DFT-PBEsol predicts that B at the Σ3 (112)[11̄0] coherent twin boundary in bcc Mo (solute coverage 1.37 atoms/nm²) (remark: the same calculation in r2SCAN missed its lab check) has a solute segregation energy from its most stable site in bulk Mo to the most favourable segregation site (negative for exothermic segregation) of -1.29 eV.